Formula  Symmetry  expt.  Method  Result
Li4Mg5Zn16Se21Cl4  I-4m2  -  r2SCAN  crystal density 4.27 g/cm³; formation energy ΔEcp relative to the most competing phases 55 meV/atom; E_coh 3.05 eV per atom
trigonal MnPd12Au8In3  P3m1  -  r2SCAN  crystal density 13.76 g/cm³; formation energy ΔEcp relative to the most competing phases 51 meV/atom; E_coh 3.93 eV per atom; DOS at the Fermi level 0.52 per eV per atom
tetragonal Zr8TiNbZn2Sb4  I-42m  -  r2SCAN+rVV10  crystal density 7.57 g/cm³; formation energy ΔEcp relative to the most competing phases 1 meV/atom; E_coh 5.30 eV per atom; DOS at the Fermi level 0.67 per eV per atom
GaAlSb2  I-42d  -  r2SCAN+rVV10  crystal density 4.90 g/cm³; formation energy ΔEcp relative to the most competing phases 3 meV/atom; E_coh 3.31 eV per atom
orthorhombic SbSe2  Cmc2_1  -  r2SCAN+rVV10  crystal density 5.61 g/cm³; formation energy ΔEcp relative to the most competing phases -1 meV/atom; E_coh 2.97 eV per atom
orthorhombic TiPt2Cd  Pmma  -  r2SCAN  crystal density 13.96 g/cm³; formation energy ΔEcp relative to the most competing phases 72 meV/atom; E_coh 4.99 eV per atom; DOS at the Fermi level 0.58 per eV per atom
triclinic TlLu7Ge4O20  P1  -  r2SCAN  crystal density 7.66 g/cm³; formation energy ΔEcp relative to the most competing phases 30 meV/atom; E_coh 6.16 eV per atom
hexagonal Zr5Sn3N  P6_3/mcm  -  r2SCAN  crystal density 7.68 g/cm³; formation energy ΔEcp relative to the most competing phases -18 meV/atom; E_coh 5.73 eV per atom; DOS at the Fermi level 0.50 per eV per atom
hexagonal YZrMnAl3  P6_3mc  -  r2SCAN  crystal density 4.65 g/cm³; formation energy ΔEcp relative to the most competing phases 36 meV/atom; E_coh 4.46 eV per atom; DOS at the Fermi level 0.36 per eV per atom
rhombohedral BiSc3S6  R3  -  r2SCAN  crystal density 3.95 g/cm³; formation energy ΔEcp relative to the most competing phases 46 meV/atom; E_coh 4.92 eV per atom
monoclinic Fe3Pd5Al  C2  -  r2SCAN  crystal density 9.56 g/cm³; formation energy ΔEcp relative to the most competing phases 99 meV/atom; E_coh 4.49 eV per atom; DOS at the Fermi level 0.50 per eV per atom
rhombohedral Ti3Os5Ge2  R-3m  -  r2SCAN  crystal density 14.51 g/cm³; formation energy ΔEcp relative to the most competing phases 1 meV/atom; E_coh 6.76 eV per atom
orthorhombic MgNiIr  Imma  -  r2SCAN  crystal density 10.54 g/cm³; formation energy ΔEcp relative to the most competing phases 15 meV/atom; E_coh 4.77 eV per atom; DOS at the Fermi level 0.68 per eV per atom
zinc-blende manganese(II) telluride  -  MnTe (P63/mmc): cohesive energy = 585 kJ/mol (heats of formation); MnTe (α, NiAs type, P63/mmc): density = 6.08 g/cm³ (293 K, X-ray unit cell volume)  r2SCAN+rVV10  crystal density 4.91 g/cm³; formation energy ΔEcp relative to the most competing phases 29 meV/atom; E_coh 3.52 eV per atom
CaNi2O4  Cmcm  -  r2SCAN  crystal density 5.35 g/cm³; formation energy ΔEcp relative to the most competing phases 48 meV/atom; E_coh 4.93 eV per atom; DOS at the Fermi level 0.18 per eV per atom
trigonal MgBe2(PO4)2  P-3c1  -  r2SCAN  crystal density 2.93 g/cm³; formation energy ΔEcp relative to the most competing phases 36 meV/atom; E_coh 5.73 eV per atom
tetragonal CsRh8Zn2Ga2As3  P4/mmm  -  r2SCAN  crystal density 8.77 g/cm³; formation energy ΔEcp relative to the most competing phases 99 meV/atom; E_coh 4.41 eV per atom; DOS at the Fermi level 0.44 per eV per atom
orthorhombic CuNbSe2  Pbca  -  r2SCAN+rVV10  crystal density 7.05 g/cm³; formation energy ΔEcp relative to the most competing phases 44 meV/atom; E_coh 4.78 eV per atom
HoPd2Ge  Pnma  -  r2SCAN  crystal density 10.41 g/cm³; formation energy ΔEcp relative to the most competing phases -8 meV/atom; DOS at the Fermi level 0.30 per eV per atom
LiMnPO4  Imma  LiMnPO4 (Pnma): density = 3.4 g/cm³ (theoretical (crystallographic) density)  r2SCAN+U  crystal density 3.87 g/cm³; formation energy ΔEcp relative to the most competing phases 109 meV/atom
cubic PtAg3  Pm-3m  -  r2SCAN  crystal density 12.95 g/cm³; E_coh 3.59 eV per atom; DOS at the Fermi level 0.30 per eV per atom
orthorhombic Ca2NiSi3  Fmmm  -  PBEsol  crystal density 3.19 g/cm³; DOS at the Fermi level 0.41 per eV per atom
rhombohedral Pd2Ta5Mo2N6  R3m  -  r2SCAN+rVV10  crystal density 13.33 g/cm³; formation energy ΔEcp relative to the most competing phases 212 meV/atom; E_coh 6.94 eV per atom; DOS at the Fermi level 0.51 per eV per atom
Mg10P4N13F  Cm  -  r2SCAN+rVV10  crystal density 3.08 g/cm³; formation energy ΔEcp relative to the most competing phases 54 meV/atom; E_coh 4.66 eV per atom
tetragonal Pd5AgSe  P4/mmm  -  r2SCAN  crystal density 10.53 g/cm³; formation energy ΔEcp relative to the most competing phases 2 meV/atom; E_coh 3.84 eV per atom; DOS at the Fermi level 0.38 per eV per atom
K8Tl3MgTaO3F12  I4mm  -  r2SCAN  crystal density 4.65 g/cm³; formation energy ΔEcp relative to the most competing phases 36 meV/atom; E_coh 4.28 eV per atom
trigonal Be19SiS19  P3  -  r2SCAN  crystal density 2.34 g/cm³; formation energy ΔEcp relative to the most competing phases 93 meV/atom; E_coh 4.50 eV per atom
orthorhombic SrRh  Pnma  -  r2SCAN  crystal density 5.77 g/cm³; formation energy ΔEcp relative to the most competing phases 2 meV/atom; E_coh 3.86 eV per atom; DOS at the Fermi level 0.46 per eV per atom
BaAgAuGeS4  C2  -  r2SCAN  crystal density 5.40 g/cm³; E_coh 3.89 eV per atom
monoclinic RbTaV2O8  P2/c  -  r2SCAN+rVV10  crystal density 5.38 g/cm³; formation energy ΔEcp relative to the most competing phases 63 meV/atom; E_coh 6.17 eV per atom
cubic Ir16ZnAl15  Fm-3m  -  r2SCAN  crystal density 13.73 g/cm³; formation energy ΔEcp relative to the most competing phases -3 meV/atom; E_coh 6.30 eV per atom; DOS at the Fermi level 0.16 per eV per atom
monoclinic Si9O4N6  Cm  -  r2SCAN  crystal density 2.67 g/cm³; formation energy ΔEcp relative to the most competing phases 61 meV/atom; E_coh 5.94 eV per atom